{"formula": "clean Ru(0001)", "case": "reaction C3H8ClSi* + H2 → SiMe3Cl + H* at a full inhibitor layer of chlorotrimethylsilane (bound by SiMe3Cl → SiC3H8Cl* + ½ H2; 1.9 per nm²), slab cell with a surface area of 1.57 nm²", "xc": "r2SCAN+rVV10", "remark": "this method missed its lab check on layers' densities and losses; some of the layer's molecules broke further as it was packed; the reference surface relaxed to a lower form; the surface rearranged as it relaxed", "energy of the separated products relative to the separated reactants [eV]": -0.02, "ΔE, separated reactants → separated products, annealed surface [eV]": -0.45}